Relaxed structures from a DFT study of these cases:
- solid Cr(C8H10O2)(CO)3 (C8H10O2 has SMILES COc1cccc(OC)c1); molecular crystal
- gaseous Cr(C8H10O2)(CO)3 (C8H10O2 has SMILES COc1cccc(OC)c1)

They can include metastable forms, forms that only their symmetry keeps from distorting, and reference structures, such as a clean host or a free molecule. Many lattices were held, and may come from another functional.

The crystal (Cr(C8H10O2)(CO)3), relaxed in rev-vdW-DF2 with the lattice free:
{"group": "Pnma", "cell": {"a": 11.802, "b": 13.812, "c": 13.327}, "sites": [["C", "4c", 0.0119, 0.25, 0.1241], ["C", "4c", 0.0278, 0.25, 0.6129], ["C", "4c", 0.0856, 0.25, 0.821], ["C", "4c", 0.1547, 0.75, 0.6093], ["C", "4c", 0.2153, 0.75, 0.8148], ["C", "4c", 0.2425, 0.75, 0.0588], ["C", "8d", 0.0166, 0.1544, 0.3396], ["C", "8d", 0.0325, 0.0123, 0.8647], ["C", "8d", 0.0464, 0.661, 0.8653], ["C", "8d", 0.0833, 0.1603, 0.5979], ["C", "8d", 0.1606, 0.6602, 0.8318], ["C", "8d", 0.1988, 0.161, 0.5682], ["C", "8d", 0.2107, 0.5121, 0.5693], ["C", "8d", 0.2393, 0.6566, 0.2724], ["Cr", "4c", 0.0652, 0.75, 0.7199], ["Cr", "4c", 0.1767, 0.25, 0.7116], ["H", "4c", 0.0607, 0.75, 0.3637], ["H", "4c", 0.1, 0.25, 0.0996], ["H", "4c", 0.1521, 0.75, 0.0425], ["H", "4c", 0.197, 0.25, 0.2888], ["H", "8d", 0.0323, 0.5647, 0.1124], ["H", "8d", 0.0368, 0.0931, 0.6094], ["H", "8d", 0.0494, 0.0196, 0.7838], ["H", "8d", 0.1106, 0.0237, 0.9082], ["H", "8d", 0.1385, 0.5243, 0.5186], ["H", "8d", 0.1838, 0.5174, 0.6483], ["H", "8d", 0.2068, 0.5928, 0.8203], ["H", "8d", 0.2224, 0.0652, 0.0546], ["O", "4c", 0.0289, 0.25, 0.8939], ["O", "4c", 0.211, 0.75, 0.5361], ["O", "8d", 0.0157, 0.0815, 0.1139], ["O", "8d", 0.067, 0.0902, 0.3769], ["O", "8d", 0.1859, 0.5948, 0.3111], ["O", "8d", 0.2383, 0.581, 0.0503]]}

A free molecule (11 C, 1 Cr, 10 H and 5 O atoms), relaxed in rev-vdW-DF2:
27
pbc="F F F"
H 0.654 -4.126 -1.98
H -0.15 -2.618 -2.531
H 1.653 -2.761 -2.581
H 0.326 2.049 4.131
H -0.424 2.543 2.576
H 1.363 2.691 2.814
H 1.038 1.863 -1.827
H 1.032 -0.536 -2.489
H 0.868 2.546 0.561
H 0.495 -1.642 1.686
O -2.355 2.027 -2.175
O -2.656 -2.023 -1.131
O -2.817 1.005 1.865
C -1.779 1.324 -1.434
C -1.968 -1.136 -0.793
C -2.066 0.697 1.02
O 0.807 -2.594 -0.666
O 0.63 0.732 2.625
C 0.739 -3.035 -2.031
C 0.466 2.095 3.046
C 0.963 1.096 -1.055
C 0.967 -0.269 -1.437
C 0.873 1.49 0.303
C 0.656 -0.88 0.925
C 0.824 -1.259 -0.431
C 0.731 0.486 1.295
Cr -0.869 0.236 -0.285

A free molecule (11 C, 1 Cr, 10 H and 5 O atoms), relaxed in rev-vdW-DF2:
27
pbc="F F F"
H -2.543 0.599 -3.459
H -2.539 1.393 -1.847
H -1.415 1.959 -3.146
H 2.74 -3.437 1.032
H 2.229 -3.01 -0.636
H 1.012 -3.072 0.701
H 1.05 2.855 0.798
H -0.562 2.531 -1.079
H 2.423 0.928 1.659
H 0.424 -1.688 -1.186
O -1.625 2.261 2.878
O -3.208 -0.65 0.311
O -0.246 -1.71 3.163
C -1.16 1.492 2.126
C -2.125 -0.283 0.57
C -0.328 -0.92 2.301
O -0.963 0.091 -2.301
O 2.353 -1.466 0.782
C -1.918 1.085 -2.703
C 2.053 -2.827 0.437
C 0.954 1.87 0.34
C 0.035 1.692 -0.73
C 1.73 0.801 0.829
C 0.614 -0.705 -0.762
C -0.122 0.398 -1.281
C 1.569 -0.491 0.259
Cr -0.433 0.303 0.944
